Calculated properties

According to transition-state theory with Eckart tunneling on r2SCAN-D4//ωB97X-D3(BJ), gas-phase protolytic ligand exchange between RuCl₄ and CH₃CH(CH₃)OH forming Ru(CH₃CH(CH₃)O)Cl₃ and HCl (remark: the same calculation in ωB97M-V missed its lab check on rates; a ground state's spin is unsure) has a log₁₀ of the rate coefficient in cm³ molecule⁻¹ s⁻¹ at 100 °C in the high-pressure limit of -14.5, a log₁₀ of the rate coefficient in cm³ molecule⁻¹ s⁻¹ at 200 °C in the high-pressure limit of -14.6, a log₁₀ of the rate coefficient in cm³ molecule⁻¹ s⁻¹ at 300 °C in the high-pressure limit of -14.6 and a log₁₀ of the rate coefficient in cm³ molecule⁻¹ s⁻¹ at 400 °C in the high-pressure limit of -14.6.

At the transition-state theory with Eckart tunneling on ωB97M-V//ωB97X-D3(BJ) level, the protolytic elimination of CH₄ from B(CH₃)₃ + HBr to form BBr(CH₃)₂ in the gas phase (remark: this method missed its lab check on rates) shows a log₁₀ of the rate coefficient in cm³ molecule⁻¹ s⁻¹ at 100 °C in the high-pressure limit of -24.0, a log₁₀ of the rate coefficient in cm³ molecule⁻¹ s⁻¹ at 200 °C in the high-pressure limit of -21.7, a log₁₀ of the rate coefficient in cm³ molecule⁻¹ s⁻¹ at 300 °C in the high-pressure limit of -20.2 and a log₁₀ of the rate coefficient in cm³ molecule⁻¹ s⁻¹ at 400 °C in the high-pressure limit of -19.1.

According to transition-state theory with Eckart tunneling on r2SCAN-D4//ωB97X-D3(BJ), the protolytic elimination of HF from PtF₆ + HCOOH to form Pt(HCOO)F₅ in the gas phase (remark: the same calculation in ωB97M-V missed its lab check on rates; overstated, as the saddle lies below the reactants; strong spin-orbit coupling is left out) has a log₁₀ of the rate coefficient in cm³ molecule⁻¹ s⁻¹ at 100 °C in the high-pressure limit of -19.8, a log₁₀ of the rate coefficient in cm³ molecule⁻¹ s⁻¹ at 200 °C in the high-pressure limit of -18.2, a log₁₀ of the rate coefficient in cm³ molecule⁻¹ s⁻¹ at 300 °C in the high-pressure limit of -17.1 and a log₁₀ of the rate coefficient in cm³ molecule⁻¹ s⁻¹ at 400 °C in the high-pressure limit of -16.3.

According to transition-state theory with Eckart tunneling on r2SCAN-D4//ωB97X-D3(BJ), the gas-phase exchange reaction between SiH[N(CH₃)₂]3 and SiH₂Cl₂ to form SiCl[N(CH₃)₂]3 + SiH₃Cl (remark: not checked against measurements; part of the path wasn't followed, so the barrier may be higher) has a log₁₀ of the rate coefficient in cm³ molecule⁻¹ s⁻¹ at 100 °C in the high-pressure limit of -32.3, a log₁₀ of the rate coefficient in cm³ molecule⁻¹ s⁻¹ at 200 °C in the high-pressure limit of -28.8, a log₁₀ of the rate coefficient in cm³ molecule⁻¹ s⁻¹ at 300 °C in the high-pressure limit of -26.4 and a log₁₀ of the rate coefficient in cm³ molecule⁻¹ s⁻¹ at 400 °C in the high-pressure limit of -24.7.

According to transition-state theory with Eckart tunneling on r2SCAN-D4//ωB97X-D3(BJ), the gas-phase addition Mo((CH3)3CN)2Cl2 + SiH4 → Mo((CH3)3CNH)((CH3)3CN)(SiH3)Cl2 (remark: not checked against measurements; may be far slower at low pressure) has a log₁₀ of the rate coefficient in cm³ molecule⁻¹ s⁻¹ at 100 °C in the high-pressure limit of -30.5, a log₁₀ of the rate coefficient in cm³ molecule⁻¹ s⁻¹ at 200 °C in the high-pressure limit of -27.1, a log₁₀ of the rate coefficient in cm³ molecule⁻¹ s⁻¹ at 300 °C in the high-pressure limit of -24.7 and a log₁₀ of the rate coefficient in cm³ molecule⁻¹ s⁻¹ at 400 °C in the high-pressure limit of -23.0.

At the transition-state theory with Eckart tunneling on PBE0-D3(BJ)//ωB97X-D3(BJ) level, gas-phase protolytic ligand exchange between Co(CH₂CHCH₂)(CO)₃ and (CH₃)₃CNH₂ forming Co((CH₃)₃CNH)(CO)₃ and CH₃CHCH₂ (remark: the same calculation in ωB97M-V missed its lab check on rates; needs a change of spin, so may be far slower) shows a log10 of the high-pressure-limit rate constant (cm³ molecule⁻¹ s⁻¹) for the triplet pathway at 100 °C of -30.6, a log10 of the high-pressure-limit rate constant (cm³ molecule⁻¹ s⁻¹) for the triplet pathway at 200 °C of -27.3, a log10 of the high-pressure-limit rate constant (cm³ molecule⁻¹ s⁻¹) for the triplet pathway at 300 °C of -24.9 and a log10 of the high-pressure-limit rate constant (cm³ molecule⁻¹ s⁻¹) for the triplet pathway at 400 °C of -23.3.

According to transition-state theory with Eckart tunneling on ωB97M-V//ωB97X-D3(BJ), the gas-phase protolysis W(NH2)2F4 + NH3 → W(NH2)3F3 + HF (remark: this method missed its lab check on rates) has a log₁₀ of the rate coefficient in cm³ molecule⁻¹ s⁻¹ at 100 °C in the high-pressure limit of -25.0, a log₁₀ of the rate coefficient in cm³ molecule⁻¹ s⁻¹ at 200 °C in the high-pressure limit of -22.7, a log₁₀ of the rate coefficient in cm³ molecule⁻¹ s⁻¹ at 300 °C in the high-pressure limit of -21.3 and a log₁₀ of the rate coefficient in cm³ molecule⁻¹ s⁻¹ at 400 °C in the high-pressure limit of -20.2.

At the transition-state theory with Eckart tunneling on PBE0-D3(BJ)//ωB97X-D3(BJ) level, the exchange reaction Si(CH₂CH₃)₂(CH₃)₂(g) + Zn(C₂H₅)₂(g) → Si(CH₂CH₃)₃(CH₃)(g) + Zn(C₂H₅)(CH₃)(g) (remark: not checked against measurements) shows a log₁₀ of the rate coefficient in cm³ molecule⁻¹ s⁻¹ at 100 °C in the high-pressure limit of -46.4, a log₁₀ of the rate coefficient in cm³ molecule⁻¹ s⁻¹ at 200 °C in the high-pressure limit of -40.2, a log₁₀ of the rate coefficient in cm³ molecule⁻¹ s⁻¹ at 300 °C in the high-pressure limit of -36.1 and a log₁₀ of the rate coefficient in cm³ molecule⁻¹ s⁻¹ at 400 °C in the high-pressure limit of -33.1.